Calculated properties

At the r2SCAN level, a Zn atom (bonded to 3 O; to 4 O without the defect; 3.18 Å from the defect) at an O vacancy holding two H (charge +2; as one H on metal and a hydroxyl; the missing O was bonded to 1 In, 1 Ga and 1 Zn; nearest metals Zn at 1.7 Å, Ga at 2.0 Å, In at 2.8 Å, Zn at 3.3 Å and Zn at 3.3 Å) in non-crystalline In–Ga–Zn oxide with [In]:[Ga]:[Zn] = 5:1:6 (remark: such values missed their lab check; a learned potential made the glass) shows a C_Q (e²qQ/h) of ⁶⁷Zn of 50.2 MHz and a η (EFG) of 0.51.